[DFT (PBEsol)] MgZnTe2 [P3m1], (11-20)-oriented surface, 4.4 Å thin film: theoretical band gap = 2.82 eV
[hybrid DFT (HSE06)] ZrCrN2 [P-6m2]: theoretical band gap = 0.00 eV
[DFT (PBE)] WZ aluminum arsenide: theoretical band gap = 1.68 eV; vs experimental value: AlAs (cubic, F-43m): band gap 2.16 eV (indirect)
[HSE03] TiWO5 [Pmn21], (100)-oriented surface, 7.6 Å thin film: theoretical band gap = 3.32 eV